First-principles data

ReB<sub>2</sub> (Pmmn) was studied in PBE, where its B p-projected N(E<sub>F</sub>) equals 0.057 per eV per atom of any kind.
NaYB<sub>8</sub> (Cmmm) was studied in r2SCAN, where its B p-projected N(E<sub>F</sub>) equals 0.079 per eV per atom of any kind.
Within r2SCAN, LiY<sub>2</sub>B<sub>6</sub> (P2/m) is found to have a B p-projected N(E<sub>F</sub>) of 0.179 per eV per atom of any kind.
Y<sub>2</sub>Ru<sub>2</sub>BeB<sub>3</sub> (P2<sub>1</sub>) was studied in r2SCAN, where its B p-projected N(E<sub>F</sub>) equals 0.139 per eV per atom of any kind.
Within r2SCAN, Rb<sub>2</sub>B<sub>11</sub>C (P4mm) is found to have a B p-projected N(E<sub>F</sub>) of 0.128 per eV per atom of any kind.